Calculated properties

[HSE06 hybrid DFT] Zr2Hf2P (P-3m1): volume = 21.6 Å³/atom
[r2SCAN meta-GGA] 2H-SiC (P6_3mc), +1.5% biaxial (11-20) strain at constant perpendicular cell length: energy relative to the unstrained cell = 8.429 meV/atom, mean in-plane stress, positive in tension = 8.548 GPa
[r2SCAN meta-GGA] Na3LuI6 (R3): lowest optical phonon at the zone centre (negative if imaginary) = 37.21 cm⁻¹
[EV93] CoTaSi (F-43m): mean electronic relative permittivity = 19.21, long-wavelength refractive index (mean over directions) = 4.383, birefringence (extraordinary less ordinary index) = 0.000
[SevenNet-l3i5 (machine-learned potential)] PbMn2O6 (P-31m) (remark: not the ground state; without LO-TO splitting): highest zone-center phonon = 578 cm-1
[r2SCAN meta-GGA] CuHf2As3 (P-4m2): formation energy = -0.73 eV/atom
[GGA-PBEsol] LiNaSeO4 (I-4): elastic constant C33 = 35.23 GPa, elastic constant C44 = 12.03 GPa, Poisson's ratio (Hill average) = 0.352, longitudinal speed of sound in a polycrystal = 4.117 km/s, transverse speed of sound in a polycrystal = 1.968 km/s, elastic Debye temperature = 267.4 K
[MS2] AuTa (P4/nmm): volume = 17.1 Å³/atom
[HSE12s] Zr2Hf2C (P-3m1): density of states within about 0.2 eV of the Fermi level = 0.514 states/eV per atom, shear modulus (Hill average) = 78.01 GPa, Young's modulus (Hill average) = 193.1 GPa, elastic constant C11 = 262.3 GPa, elastic constant C12 = 75.70 GPa, elastic constant C13 = 48.66 GPa
[r2SCAN meta-GGA] BiIrTi6 (Pm-3), +1.5% biaxial (001) strain at constant perpendicular cell length: density of states within about 0.2 eV of the Fermi level = 1.011 states/eV per atom, energy relative to the unstrained cell = 7.759 meV/atom, mean in-plane stress, positive in tension = 4.667 GPa
[DFT-LDA] Ga2In2As3Sb (P3m1), -0.5% (0001) biaxial strain: theoretical band gap = 0.00 eV
[optB88-vdW] HfZrTiTe6 (P312): formation energy = -0.86 eV/atom
[r²SCAN+SOC] Al4Zn3La2In (P-4m2): formation energy = -0.47 eV/atom
[HSE06 hybrid DFT] Co4NbSc (F-43m), -1% (110) biaxial strain (remark: without LO-TO splitting): highest zone-center phonon = 356 cm-1
[HSE12s] Nb2Co3O8 (P-1): largest spin moment on one atom = 2.744 μB
[SevenNet-l3i5 (machine-learned potential)] Zn3CdO4 (R3m): volume = 13.5 Å³/atom
[GGA-PBEsol] Ta2WNb (F-43m): elastic constant C44 = 66.98 GPa, Poisson's ratio (Hill average) = 0.359, longitudinal speed of sound in a polycrystal = 4.570 km/s, transverse speed of sound in a polycrystal = 2.143 km/s, elastic Debye temperature = 279.4 K
[HSE06 hybrid DFT] AgGaSe2 (Pmn21): theoretical band gap = 0.00 eV [experiment: AgGaSe2 (chalcopyrite, I-42d): band gap 1.85 eV]
[PET-OMat-S (machine-learned potential)] Ru5NiFe2 (I4/mmm): formation energy = 0.16 eV/atom
[HSE06 hybrid DFT] Ag4Cl3Br (I-42m): theoretical smallest direct gap = 2.631 eV
[r2SCAN meta-GGA] CaZrSb2 (R3m): density = 5.416 g/cm³, mean distance to the nearest neighbour = 2.999 Å, lattice constant a = 4.215 Å, lattice constant c = 22.41 Å, mean distance from the Zr site to its 6 nearest neighbours = 2.950 Å
[TM] Ti2WSiC4 (P3m1): volume = 12.3 Å³/atom
[HSE06 hybrid DFT] AlIn4N5 (Imm2), under uniaxial strain of +2.4% in the [010] direction: theoretical band gap = 1.04 eV
[HSE06 hybrid DFT] Ba5Te3SSe (Cm): volume = 39.9 Å³/atom